Hf2Nb2TaTi3C8 (space group P1) was studied in HSE06 (remark: doubtful: it includes the strain energy of another functional's geometry), where its enthalpy of mixing ΔH_mix from the C2/m end members HfNbTi₂C₄ and HfNbTa₂C₄ equals -11.87 meV/atom.
Within HSE06, the (010) surface of KTlO (space group C2/m) (5.4 Å film) is found to have a specific surface energy of 0.31 J m⁻².
Within r2SCAN, NaAgGa2Te4 (space group I-4) is found to have an isotropic shear modulus μ (Hill approximation) of 9.77 GPa, a Young's modulus E in the Hill approximation of 26.88 GPa, a highest Gamma-point phonon wavenumber of the calculated cell of 208.5 1/cm, a VRH Poisson's ratio of 0.376, a polycrystalline longitudinal elastic wave velocity vl of 3.126 km/s and an aggregate shear-wave velocity VS of 1.395 km/s.
GdCoPb₂Si (space group Fmm2) was studied in r2SCAN, where its atomic volume equals 22.1 Å³ per atom.
Within r2SCAN, Zr substituting for Ca in CaPd2P2 (space group P2/m) (1 in 6) is found to have a length of lattice vector a of 4.061 angstrom, a b-axis lattice constant of 4.059 angstrom, a unit-cell parameter c of 5.047 angstrom, a mean dopant-site bond length (CN = 16) of 3.103 angstrom and a ΔV_atom/V_atom of -1.284 %.
Within HSE06, Na2ZnPH (space group P21/m) is found to have a calculated electronic band gap of 2.21 eV.
Within MACE-MPA-0 (machine-learned potential), RuIrCo₂Zn₁₂ (space group Fmm2) is found to have a ΘD (elastic) of 289.4 K.
A neutral Zn-on-Pt antisite defect in Pt₂CuZn (space group I4/mmm) (32-atom supercell, referenced to the pure elements) was studied in PBEsol, where its defect formation enthalpy ΔHf equals -0.11 eV.
A neutral As vacancy in rock-salt InAs (space group Fm-3m) (32-atom cell, As-rich) was studied in PET-MAD-S 1.6 (machine-learned potential), where its defect formation enthalpy ΔHf equals 0.03 eV.
Within r2SCAN, CeIr₂Sn₂ (space group P4/nmm) is found to have a total magnetic moment per atom of 0.19 μB per atom.
a Pd₄Ag₅(001) slab (space group I4/mmm) (6.0 Å thin film) was studied in r2SCAN (remark: doubtful: the k-mesh, or the interpolation on it, may be too coarse), where its WF equals 4.64 eV.
LiCr₂IO₆ (space group R3) was studied in PBEsol, where its atomic volume equals 10.6 Å³ per atom.
Within SG4, the (010) surface of SrLaCuSe3 (space group P21/m) (8.2 Å film) is found to have a calculated electronic band gap of 1.57 eV.
Within PET-OMAD-S (machine-learned potential), a ZrBi(001) slab (space group P2₁3) (11.5 Å thin film) is found to have a specific surface energy of 1.04 J m⁻².
The (11-20) surface of In2Al2BAs5 (space group R3m) (4.0 Å film) was studied in PBEsol, where its CBM depth below vacuum equals 3.85 eV.
Within r2SCAN, the neutral Ir vacancy (site 2 of 3) in La₂Ir₄SbAs₃ (space group P4̄m2) (supercell size: 30 atoms) is found to have a DOS near EF (about ±0.4 eV) of 0.482 states/eV per atom.
Within SCAN, Pb at the Al position (site 1 of 3) in InAl₃B₂P₆ (space group P3m1) (1 out of 9) (remark: doubtful: it includes the strain energy of another functional's geometry) is found to have a substitutional energy of 3.08 eV.
BaLaAl2Ge2 (space group P-3m1) was studied in LDA, where its DOS near EF (about ±0.4 eV) equals 0.473 states/eV per atom.
Within HISS, Ta at the Zr position in Zr₂Ni₂GeSb (space group Fdd2) (1 out of 8) is found to have a DOS near EF (about ±0.4 eV) of 0.317 states/eV per atom.
Within optB86b-vdW, ScFe₄P₂ (space group P4₂/mnm) is found to have a DOS near EF (about ±0.4 eV) of 1.034 states/eV per atom, a spin polarisation near the Fermi level of -15.18 % and a largest local magnetic moment (spin contribution) of 1.597 μ_B.
Pd₃Si₄ (space group C2/m) was studied in HSE06 (remark: doubtful: it includes the strain energy of another functional's geometry), where its formation energy per atom equals -0.39 eV atom⁻¹.
Within r2SCAN+SOC, the neutral C vacancy (site 4 of 6) in GeSi₆C₆Sn (space group Cm) (supercell size: 28 atoms) is found to have a DOS near EF (about ±0.4 eV) of 0.104 states/eV per atom.
Within vdW-DF-cx, Y₂IrSi₂ (space group C2/m) (remark: doubtful: it includes the strain energy of another functional's geometry) is found to have a formation energy per atom of -1.04 eV atom⁻¹.
Within HSE06, Cs₃MnF₇ (space group P4/mbm) is found to have a calculated largest spacing between adjacent energy levels near the Fermi level of 4.282 eV, a calculated highest occupied to lowest unoccupied eigenvalue gap of 4.282 eV and a largest local magnetic moment (spin contribution) of 2.662 μ_B.
Within HISS, a Sc₃Ru₂Al(101) slab (space group P4/mmm) (9.2 Å thin film) is found to have a WF of 3.53 eV.
Within HSE06, Li₃Ca₃Zn₅Sn (space group Imm2) is found to have a calculated electronic band gap of 0.00 eV.
Cu₂AlGaO₄ (space group Imm2) was studied in WC (remark: doubtful: it includes the strain energy of another functional's geometry), where its formation energy per atom equals -1.75 eV atom⁻¹.
Within HSE06, Bi substituting for Se (3-fold site) in KCuZrSe3 (space group Cmcm) (1 in 18) (remark: doubtful: it includes the strain energy of another functional's geometry) is found to have a substitutional energy of 3.21 eV.
Within r2SCAN-L, a Ru₂RhAl₃(110) slab (space group P4/mmm) (8.4 Å thin film) is found to have a WF of 4.66 eV.
MoSn₂O₆ (space group P4₂/mnm) was studied in r2SCAN+D3(BJ), where its largest local magnetic moment (spin contribution) equals 1.254 μ_B.
Within PBEsol, Ni at the Co position in TiCoSi (space group P6̄2m) (1 out of 9) is found to have a DOS near EF (about ±0.4 eV) of 0.714 states/eV per atom.
Within HSE06+D3, SnGeS₂Se₂ (space group Cm) is found to have a calculated minimum direct energy gap of 1.275 eV.